Calculated properties

According to HSE06, barium aluminum niobate (Ba2AlNbO6) in Fm-3m, No. 225 (remark: doubtful) has an electron effective mass m* of 0.97 mₑ. At the PET-OMAD-S (machine-learned potential) level, WC-type ruthenium monoboride (-2% biaxial strain parallel to (10-10)) shows a lowest Γ-point phonon frequency excluding acoustic modes (imaginary reported as negative) of 544.0 cm-1.